DFT results

[PET-OMat-S (machine-learned potential)] Sn5Ge4Si (No. 8): elastic-constant Debye temperature TD = 252.3 K